DFT results

Formula, Space group, System, Theory, Remark, Result
BaTiRuO₆, "P3̄1m, trigonal", -, optPBE-vdW, doubtful: it includes the strain energy of another functional's geometry, energy of formation -2.25 eV per atom
Ti₄RhCo₃, "P4/mmm, tetragonal", -, PBEsol, -, density of states within about 0.2 eV of the Fermi level 1.159 states/eV per atom; spin polarisation near the Fermi level -0.06 %; largest spin moment on one atom 0.503 μB
Pb2Sn2SeTe3, C2/m, -, SCAN, -, computed smallest direct gap 0.347 eV
C₁₃H₁₂Cl₂N₂OZn, "P1̄, triclinic", -, PBEsol+D3(BJ), doubtful, mean electron mass 6.55 electron masses
TiSHCl, "R3m, rhombohedral", -, rVV10, without LO-TO splitting, top optical phonon 1223 cm⁻¹
NiPbH₆, "R3̄m, rhombohedral", -, r2SCAN, -, bulk modulus 47 GPa
AgAu₂InSb₂, "P4̄m2, tetragonal", -, LDA, doubtful: it includes the strain energy of another functional's geometry, energy of formation -0.06 eV per atom
Nb₅Ir₇, "Pmm2, orthorhombic", at 12 GPa, r2SCAN, -, lattice constant a 2.789 Å; lattice constant b 13.54 Å; lattice constant c 4.771 Å; density 16.69 g/cm³; mean distance to the nearest neighbour 2.720 Å; shortest distance from Ir to its first shell of neighbours 2.696 Å
ZrFeNi6, P4/mmm, -, PBEsol+DMFT, -, largest lasting moment of a d shell in the paramagnet 2.687 μB; largest instantaneous moment of a d shell 2.858 μB
Pd₆Se, "R3̄m, rhombohedral", -, RPA@r2SCAN, -, energy of formation -0.06 eV per atom
Rh₃Ni₇, "C2/m, monoclinic", -, MACE-MPA-0 (machine-learned potential), -, lowest optical phonon at the zone centre (negative if imaginary) 99.36 cm⁻¹
C₁₀H₆Br₂N₄, "P1̄, triclinic", -, rVV10, doubtful: the cell isn't fully relaxed, volume 12.1 Å³ per atom
Pb₂In₂S₃Po₂, "P3̄m1, trigonal", -, BEEF-vdW, -, volume 30.4 Å³ per atom
Gd3Si2P4, C2/c, -, PBE+U, -, lattice constant a 12.14 Å; lattice constant b 10.97 Å; lattice constant c 5.831 Å; β of the conventional cell 92.00 °
Ni₂In, "Pnma, orthorhombic", +1.5% uniaxial strain along [001], AM05, -, density of states within about 0.4 eV of the Fermi level 0.825 states/eV per atom
hcp Al, "P6₃/mmc, hexagonal", -0.8% uniaxial strain along [0001], HSE06, -, density of states within about 0.2 eV of the Fermi level 0.363 states/eV per atom; mean Fermi velocity 16.96 10⁵ m/s
WMo₂S₂Se₄, "Cm, monoclinic", -, GFN1-xTB (tight binding), doubtful: it relaxed to a cell whose proportions differ from the given one's by over 8%, hole mass (harmonic mean over directions) 1.035 m_e; shear modulus (Hill average) 31.58 GPa; Young's modulus (Hill average) 78.82 GPa; Poisson's ratio (Hill average) 0.248
Pb5SSe4, C2/m, +2% biaxial strain in the (001) plane, GFN1-xTB (tight binding), -, "energy relative to the unstrained cell 8.772 meV/atom; mean in-plane stress, positive in tension 2.793 GPa"
C₆F₈O₄, "P1̄, triclinic", at 6 GPa, PBEsol+D3, -, volume 9.3 Å³ per atom
In3GaAs2Sb2, Pmm2, -, PET-OMat-S (machine-learned potential), -, energy of formation -0.16 eV per atom
ordered TiFeRhGa₀.₅Al₀.₅, "P4̄m2, tetragonal", -, r2SCAN, -, elastic constant C33 379.1 GPa; elastic constant C44 131.3 GPa; Poisson's ratio (Hill average) 0.250; longitudinal speed of sound in a polycrystal 6.878 km/s; transverse speed of sound in a polycrystal 3.969 km/s; elastic Debye temperature 557.9 K
PbCoS2, P4/nmm, spins ferromagnetic, r2SCAN, doubtful: it includes the strain energy of another functional's geometry, energy of formation -0.37 eV per atom
B₃NAs₂, "P3m1, trigonal", -, MS1, doubtful: it includes the strain energy of another functional's geometry, energy of formation 0.12 eV per atom
Rb₃NbO₄, "I4̄2m, tetragonal", -, SevenNet-l3i5 (machine-learned potential), -, bulk modulus 30 GPa
cubic BaNbO₃, -, "+1% biaxial strain in the (111) plane, other dimensions held", rSCAN, -, density of states within about 0.2 eV of the Fermi level 0.261 states/eV per atom
CsRbAgSb, "P2₁/m, monoclinic", -, TASK, -, hole mass (harmonic mean over directions) 2.614 m_e
Hg₂CdTe₃, "I4/mmm, tetragonal", -, OFR2, -, density of states within about 0.2 eV of the Fermi level 0.530 states/eV per atom
YPt₃Ge, "P4mm, tetragonal", -, r2SCAN-L, -, density of states within about 0.2 eV of the Fermi level 0.399 states/eV per atom
Ni₃Sb, "Pm3̄m, cubic", -, r2SCAN, -, density of states within about 0.2 eV of the Fermi level 0.862 states/eV per atom; mean Fermi velocity 2.845 10⁵ m/s; shear modulus (Hill average) 69.16 GPa; Young's modulus (Hill average) 184.6 GPa; elastic constant C11 268.9 GPa; elastic constant C12 144.9 GPa
Ca₄Pd₂Au, "R3̄m, rhombohedral", -, vdW-DF-C09, -, density of states within about 0.2 eV of the Fermi level 0.439 states/eV per atom
Au5Cu3, P4/mmm, -, MACE-MPA-0 (machine-learned potential), without LO-TO splitting, top optical phonon 183 cm⁻¹
La₂NiAl₄Ge₂, "I4/mmm, tetragonal", -, r2SCAN-L, -, density of states within about 0.2 eV of the Fermi level 0.522 states/eV per atom